low-density amorphous InGaZnO4 (5.53 g/cm³), O atom (bonded to 4 In; 3.56 Å from the defect) at interstitial H (charge -1; as a hydroxyl; nearest metals Zn at 2.4 Å, Ga at 2.4 Å, Ga at 2.5 Å, Ga at 2.6 Å and In at 2.7 Å) by HSE06 on r²SCAN geometries (remark: such values missed their lab check; a learned potential made the glass; metals trap two of the electrons, and in HSE06 such forms are almost never as stable as charge +1; includes a lasting rearrangement of the glass) => quadrupole coupling C_Q of ¹⁷O -1.60 MHz